Simulation summary

HfNbTa2Mo4 [P4/mmm] / DFT-r2SCAN / DOS near E_F (about ±0.2 eV) 0.946 states/eV per atom
ordered Mg₀.₅Cd₀.₅Te [P3m1] / PET-OMat-S+D3(BJ) (machine-learned potential) / mean atomic volume 33.9 Å^3/atom